First-principles data

At the GFN1-xTB (tight binding) level, Al$_{2}$GaP$_{3}$ in P3m1, trigonal (at p = 0.5 GPa) shows an atomic volume of 21.6 Å3/atom.
At the HSE06+D3(BJ) level, BiSbS$_{2}$Te in P2/m, monoclinic shows an atomic volume of 26.3 Å3/atom.
According to PET-MAD-S 1.6 (machine-learned potential), Cd2Sn2AsP3 in C2 has an atomic volume of 26.2 Å3/atom.
According to SevenNet-0 (machine-learned potential), HgLaNaBr$_{6}$ in P312, trigonal (at p = 1 GPa) has an atomic volume of 33.3 Å3/atom.